{"formula": "V2AlC", "sg": "#194", "case": "one O atom captured by the V monovacancy, O coordinated by 3 Al and 1 V", "xc": "r2SCAN", "remark": "not checked against measurements", "binding energy of interstitial oxygen to the vacancy excluding ZPE (positive for attraction) [eV]": 0.40, "interstitial O–vacancy binding energy including zero-point energy (positive = attractive) [eV]": 0.40}